{"compound": "ordered Ge0.2Si0.8C", "space_group": "I-4, no. 82", "system": "Ga-on-Ge substitution, 1 in 4", "method": "DFT-PBEsol", "lattice parameter along the a axis [Å]": 6.980, "unit cell dimension c [Å]": 4.413, "volumetric strain based on volume per atom [%]": 0.353}
{"compound": "ordered Sn0.5Ge0.5O2", "space_group": "P2, no. 3", "method": "MACE-MPA-0 (machine-learned potential)", "formation enthalpy [eV atom⁻¹]": -1.65}
{"compound": "MgSn5O6", "space_group": "Pm, no. 6", "system": "sheet, 2 layers", "method": "DFT (LDA)", "remark": "doubtful", "IP [eV]": 4.50}
{"compound": "FeNiAs4", "space_group": "R-3m", "method": "PET-OMat-S (machine-learned potential)", "V/N [Å³ per atom]": 16.2}